crystal, symmetry, system, functional, remark, result
bare NiAl(110) surface, -, "surface Ni atom (bonded to 6 Al and 4 Ni, and to Si of the adsorbate; 0.1 Å below the adsorbate-free surface's top heavy atom) beside intact adsorbed SiH3, coverage = 1.08/nm2", RPBE ΔSCF on r2SCAN+rVV10 geometries, "its lab check passed, but had no case like this", BE(Ni 2p3/2) relative to the Fermi edge with single-line experimental calibration 853.10 eV; Ni 2p3/2 core-level shift with respect to the substrate line 0.22 eV
monoclinic HfO2, P21/c, "Sn on Hf's site next to a vacancy of O, on the O site with 3 Hf neighbours at a mean 2.08 Å, net spin 1 μB at charge +1 and 0 μB at charge 0", r²SCAN, one charge is never the lowest (negative U); such values missed their lab check, "reorganisation energy λ for q = +1, starting at the q = 0 equilibrium geometry 1.29 eV; Huang–Rhys factor in charge state +1, starting from the geometry of charge state 0 52; effective phonon energy ħΩ in charge state +1, along the +1/0 configuration coordinate 21 meV; reorganisation energy λ for q = 0, starting at the q = +1 equilibrium geometry 1.27 eV; Huang–Rhys factor in charge state 0, starting from the geometry of charge state +1 53; effective phonon energy ħΩ in charge state 0, along the +1/0 configuration coordinate 20 meV"
substitutional O on the N site at the 180° domain wall lying in the (21-30) plane of wurtzite AlN, -, "IDB* kinked at intervals of 2½ cells, wall step carried by those kinks, -2% equibiaxial strain normal to P, charge +1, areal defect density on the wall of 1 per 81 Å²", r2SCAN+rVV10, -, minimum bond length at O in the minimum-energy configuration at the domain wall 1.88 angstrom; O Bader charge at the energetically favoured wall site -1.79 e; distance from O to its nearest bonded neighbour in the preferred domain 1.92 angstrom; Bader atomic charge of O in the domain where it is most stable -1.80 e
aqueous oxidation of the Si-Si bond of SiH3-SiH3 (a cluster model of silicon) by H2O2 with HCl, -, "3 extra waters included explicitly, relative to the preassociated etchant at 1 M, single-step oxidation path", PBE0-D3(BJ)/SMD//B3LYP-D4, this method missed its lab check, "G_rel of the reactant complex (RC) at 25 °C, with the infinitely separated reactants set to zero 31.9 kJ/mol; Gibbs energy of the transition state relative to the separated reactants (2 Si-O bonds form, Si-Si breaks, O-O breaks and H transfer, 25 °C) 124.0 kJ/mol; G(product complex) − G(separated reactants) at 25 °C -454.5 kJ/mol"
tetragonal BaTiO₃, P4mm, boron on the titanium site, HSE, the perfect host is probably unstable at 0 K; the host's gap is unsure; not checked against measurements, triple donor level (2+/3+) above Ev 0.39 eV; triple donor level (2+/3+) below Ec 2.98 eV
iridium cluster (n = 2) on a bare AlN(10-10) substrate, -, "best structure from the search, no reaction with the substrate", r2SCAN+rVV10, this method missed its lab check, "binding energy per atom relative to isolated adatoms (positive = bound) 1.02 eV; energy required to detach a single atom from the cluster onto the bare surface as an isolated adatom 2.03 eV; E/atom above the bulk metal 2.72 eV; E_bind per atom, free-atom reference (positive = stable) 4.86 eV"
amorphous indium gallium zinc oxide with an atomic ratio of In:Ga:Zn = 3:1:1, -, "H atom (neighbours Zn at 1.70 Å (which has 3 O), In at 1.88 Å (5 O); nearest O at 2.49 and 2.52 Å) at interstitial H (charge -1; as H on metal; nearest metals Zn at 1.7 Å, In at 1.9 Å, Zn at 2.3 Å, In at 2.7 Å and In at 3.3 Å)", r²SCAN, "such values missed their lab check, which had only other elements; a learned potential made the glass; usually not the lowest form at this charge; includes a lasting rearrangement of the glass", ²H quadrupole coupling constant C_Q 0.055 MHz; ηQ 0.41
amorphous In-Ga-Zn oxide (In:Ga:Zn = 2:2:1), -, "Ga atom (bonded to 4 O at 1.80 to 1.90 Å), defect-free, quenched sample 5", r2SCAN with semicore states, such values missed their lab check; a learned potential made the glass, nuclear quadrupole coupling constant C_Q of ⁷¹Ga 29.7 MHz
cubic NiHg₄, Im-3m, r²SCAN geometry, r2SCAN + spin-orbit coupling + Boltzmann transport with a constant mean free path, not checked against measurements, "transverse orbital magnetoresistance Δρ/ρ at Bλ = 100 T nm (averaged over three axes) 1.7 %; transverse orbital magnetoresistance Δρ/ρ at Bλ = 1000 T nm (averaged over three axes) 85 %; orbital magnetoresistance with field parallel to current (average of three axes, B times mean free path = 100 T nm) 1.0 %; orbital magnetoresistance with field parallel to current (average of three axes, B times mean free path = 1000 T nm) 21 %"
protolytic elimination of HCl from SiCl(CH₃)₃ + N₂H₄ to form Si(CH₃)₃(NHNH₂) in the gas phase, -, -, ωB97X-D3(BJ), -, "r_Si–N (new bond in product 1) 1.74 angstrom; BO_Mayer(Si–N) of the new bond in product 1 1.11; Hirshfeld partial charge on the Si atom of the first product 0.41 e; new H–Cl bond length in the second product 1.28 angstrom; H-Cl Mayer BO (bond formed, product 2) 0.99"
vacancy on an outer site of N in free-standing monolayer MoSi2N4, -, -, HSE, not checked against measurements, "defect formation energy in the neutral charge state, with the chemical potential set by N₂ gas 5.50 eV"
reaction Ti(CH3CH(CH3)O)(NH3)* → Ti(CH3CH(CH3)O)* + NH3* on N/Ti-terminated TiN(100), -, -, rev-vdW-DF2, this method missed its lab check, "ETS − EIS, with the adsorbed reactant as initial state 0.73 eV"
aq. reaction producing SiF₃(NH₂) + SiF(OH)₃ from HF + Si(OH)₃(NHSiF₃), -, "1 M undissociated species in pure water, implicit solvent only", LC-ωPBE-D3(BJ)/SMD//B3LYP-D4, checked against only a few measurements; the continuum hydrates HF too weakly, reaction free energy at 25 °C -75.3 kJ/mol
hafnon (HfSiO₄), -, "nitrogen on the oxygen site, charge 0, spin 1/2, about Cs symmetry, nucleus: N with 1 Si at 1.71 Å and 2 Hf at 2.16 to 2.27 Å, part of the defect and with the most spin", r2SCAN on HSE06 geometries, in a test radical the isotropic part was over 25% off the all-electron value, a_iso(¹⁴N) 46.3 MHz; dipolar hyperfine coupling T of ¹⁴N (A∥ = A_iso + 2T) 38.4 MHz
ZnCl₂ + AlH₃ → ZnHCl + AlH₂Cl (gas-phase ligand exchange), -, -, ωB97X-D3(BJ), -, "r_Zn–H (new bond in product 1) 1.52 angstrom; BO_Mayer(Zn–H) of the new bond in product 1 0.96; Hirshfeld partial charge on the Zn atom of the first product 0.45 e; new Al–Cl bond length in the second product 2.10 angstrom; Al-Cl Mayer BO (bond formed, product 2) 1.18; net charge on Al in the second product from Hirshfeld population analysis 0.52 e"
the gas-phase dissociative ionization e⁻ + MoO2Cl2(OMe2) → MoO2Cl(OMe2) + Cl⁺ + 2 e⁻, -, -, PBE0-D3(BJ)//ωB97X-D3(BJ), not checked against measurements, thermodynamic energy threshold E_thr at 0 K 16.46 eV
cubic In₃AlAs₄, P-43m, "cobalt on the indium site, alloy with an ordered atomic arrangement", r2SCAN+rVV10, this charge state isn't settled, "net atomic charge of Co from Bader analysis, defect charge state 0 0.53 e"
amorphous ternary oxide containing gallium and zinc in a mole ratio of 1 to 5, -, "O atom (bonded to 2 Ga and 1 Zn at 1.86 to 2.00 Å), melt-quench model no. 1, without defects", LAK on r2SCAN geometries, such values missed their lab check; a learned potential made the glass, oxygen-17 quadrupolar coupling C_Q 3.87 MHz
the gas-phase dissociation GeH2FCl⁺ → GeHFCl + H⁺, -, -, ωB97M-V//ωB97X-D3(BJ), not checked against measurements, energy of dissociation at 0 K 5.42 eV
adsorbed CCHCHC on Al-terminated θ-CuAl₂(001), -, -, optB88-vdW//rev-vdW-DF2, the same calculation in rev-vdW-DF2 missed its lab check, formation energy referenced to gas-phase CH₄ and H₂ 5.18 eV
otherwise chlorine-covered silicon (001)-(2×1) surface, -, "reaction SiH3CH3(g) → SiH2CH3* + H* (dissociative adsorption) at the two atoms of one dimer (bare Si and bare Si), periodic surface cell, 2.36 nm²", transition-state theory on HSE06-D3(BJ)//r2SCAN+rVV10 with a CCSD(T) cluster correction, r2SCAN+rVV10 missed its lab check on barriers, "log10[k(800 °C)/s⁻¹], starting from the adsorbed state 10.8; log10[k(1000 °C)/s⁻¹], starting from the adsorbed state 11.1"
"O_i defect in amorphous In-Ga-Zn oxide, cation ratio In:Ga:Zn = 4:1:1", -, "at a site where it rests at charge 0 as a peroxide ion, with O bonded to Ga at 1.89 Å, In at 2.26 Å, and O bonded to Zn at 1.98 Å, In at 2.21 Å, Ga at 2.21 Å, Fermi level at the conduction band minimum, against ½O2", HSE, "a learned potential made the glass; not checked against measurements, and a related check on crystals missed; one site in one model", E_f (q = 0) 1.23 eV
bare Ru(0001), -, "reaction AlMe3 → C3H8Al* + H* (by C-H scission; AlMe3 = trimethylaluminium) at a full inhibitor layer of (dimethylamino)trimethylsilane (bound by SiMe3(NMe2) → SiC5H14N* + ½ H2; 1.9 per nm²), 1.57 nm² cell, gas at 10 Pa", transition-state theory on r2SCAN+rVV10, "not checked against measurements; from a constrained structure, not a true saddle; the inhibitors move aside, over an unknown barrier; the top may be a constrained point on the way into the layer; with estimated vibrations", "log₁₀ of the Arrhenius prefactor for the surface reaction starting from the adsorbed state, in s⁻¹, at 250 °C 14.7; base-10 logarithm of the unimolecular rate constant from the adsorbed state in s⁻¹ at 250 °C 6.7"
a-InGaZnO₄ cooled at a rate of 3 × 10¹² K/s, -, "O atom (of a hydroxyl; neighbours In at 2.19 Å (which has 5 O), In at 2.19 Å (6 O), In at 2.30 Å (5 O); H at 0.974 Å; 0.97 Å from the defect) at an O vacancy holding two H (charge +2; as one H on metal and a hydroxyl; the missing O was bonded to 2 In and 1 Zn; nearest metals In at 2.1 Å, Zn at 2.1 Å, In at 2.2 Å, Ga at 2.9 Å and Zn at 3.4 Å)", LAK on r2SCAN geometries, such values missed their lab check; a learned potential made the glass, oxygen-17 quadrupolar coupling C_Q -6.15 MHz; ηQ 0.17